Calculated properties

r2SCAN+rVV10 shifted to the HSE06 gap gives triclinic C₁₈H₁₃Cl₂N₃OS (P1̄) an energy at which direct absorption first reaches 1 per micrometre of 3.66 eV, a calculated offset of the absorption onset above the band gap of 0.01 eV, an energy at which direct absorption first reaches 10 per micrometre of 3.66 eV, an α at 589 nm (direct transitions only) of 0.00 per μm and an ideal solar cell efficiency η (thickness L = 0.5 μm, direct absorption) of 0.6 %.
r2SCAN+rVV10 predicts that monoclinic Cs₃SnS₃ (C2/c) has a calculated minimum direct band gap of 2.44 eV and a calculated electronic band gap E_g with SOC included of 2.44 eV.
DFT (r2SCAN) gives monoclinic Zr₃Co₂Si₇ (P2/m) a 4d orbital population per Zr atom (occupied states) of 3.3, a barycentre of the filled part of the Zr 4d band referenced to the Fermi energy of -3.17 eV, a 3d orbital population per Co atom (occupied states) of 8.1, a barycentre of the filled part of the Co 3d band referenced to the Fermi energy of -2.78 eV, a 3p orbital population per Si atom (occupied states) of 2.8 and a barycentre of the filled part of the Si 3p band referenced to the Fermi energy of -4.63 eV.
r2SCAN+U+rVV10 gives KCoMnCl6 (P1) a formation energy from the elements of -1.40 eV/atom.
r2SCAN+U+rVV10 gives monoclinic CuUI₆ (C2) an average Bader volume per Cu atom of 15.7 Å^3, an average Bader volume per U atom of 20.4 Å^3 and an average Bader volume per I atom of 46.0 Å^3.
hybrid DFT (HSE06) predicts that tetragonal Cs₂TeI₄Br₂ (I4/mmm) has a calculated minimum direct band gap of 2.29 eV, a calculated electronic band gap E_g with SOC included of 1.72 eV and a calculated smallest same-k valence-to-conduction gap with SOC of 2.02 eV.
DFT (r2SCAN) predicts that Ca8In2Ga (C2/m) has a magnitude of the Ga quadrupole coupling constant of 11.0 MHz and a highest-frequency Ga NQR line of 5.61 MHz.
DFT (r2SCAN) gives Sc3Ru3Sn2Si (P-62m) a 3d orbital population per Sc atom (occupied states) of 1.9, a barycentre of the filled part of the Sc 3d band referenced to the Fermi energy of -2.32 eV, a 4d orbital population per Ru atom (occupied states) of 7.5, a barycentre of the filled part of the Ru 4d band referenced to the Fermi energy of -2.49 eV, a 5s orbital population per Sn atom (occupied states) of 1.3 and a barycentre of the filled part of the Sn 5s band referenced to the Fermi energy of -8.19 eV.
DFT (r2SCAN) predicts that monoclinic Na₂NpSnO₆ (P2₁/c) has a formation energy from the elements of -2.41 eV/atom.
DFT (r2SCAN) gives orthorhombic RaCuScS₃ (Cmcm) a calculated bandgap of 1.10 eV.
DFT (r2SCAN) predicts that cubic Sr₆BiO₈ (Fm3̄m) has a Sr 4d PDOS at E_F (states/eV/Sr atom) of 0.038, a Bi 6s PDOS at E_F (states/eV/Bi atom) of 0.70, a Bi 6p PDOS at E_F (states/eV/Bi atom) of 0.002 and an O 2p PDOS at E_F (states/eV/O atom) of 0.23.
DFT (r2SCAN) gives rhombohedral Ce₄Si₃S₁₂ (R3c) a net magnetization of 0.21 μB per atom.
r2SCAN+U gives Nd2ZnMnO6 (C2/m) (remark: 4f levels left out) a distance to the convex hull of 0.0 meV/atom, a density ρ of 7.28 g/cc and a non-4f contribution to the total magnetic moment of 0.00 μB per formula unit.
r2SCAN+rVV10 predicts that monoclinic Zr₄PTe₄ (C2/m) has an absorption cross section per unit volume of a small sphere in water from 400 to 700 nm of 15 μm²/μm³ and an absorption cross section per unit volume of a small sphere in water from 700 to 1350 nm of 3.4 μm²/μm³.
r2SCAN+rVV10 predicts that orthorhombic InSn₄Se₅ (Immm) has an EFG tensor eigenvalue V_zz for In of -0.20 ×10²¹ V/m², an EFG asymmetry parameter η at the In site of 0.65, a magnitude of the In quadrupole coupling constant of 3.77 MHz and a highest-frequency In NQR line of 0.606 MHz.
r2SCAN+rVV10 gives monoclinic C₉H₅N₃ (P2₁/c) an effective mass of electrons of 8.00 m_e.